{"formula": "hydroxylated monoclinic HfO2(001), with 7.6 bridging OH per nm²", "case": "surface Hf atom (bonded to 6 O; 1.6 Å below the adsorbate-free surface's top heavy atom) beside the adsorbed product of the step O-H* + (O)2Hf(NMe2)2* → (O)3Hf(NMe2)* + HNMe2 (earlier: Hf(NMe2)4 binds at O-H and loses NMe2 as HNMe2, then the grafted group loses NMe2 as HNMe2 to another O-H), coverage 0.95 per nm²", "xc": "r2SCAN ΔSCF on r2SCAN+rVV10 geometries", "remark": "its lab check passed, but had no case like this; the product may have lower forms; less sure for a transition metal in a compound", "binding energy offset of the hafnium 4f7/2 photoemission peak from the substrate's own peak [eV]": 0.01, "Hf 4f7/2 initial-state shift vs. the substrate line [eV]": -0.19, "final-state contribution to the Hf 4f7/2 core-level shift relative to the substrate peak [eV]": 0.20}